DFT-PBEsol gives TiSnSi2O8 (P3) (P3 order with 50% unlike pairs) (remark: doubtful: it includes the strain energy of another functional's geometry) an energy relative to the P3 ordering with 25% unlike pairs of -10.04 meV per atom.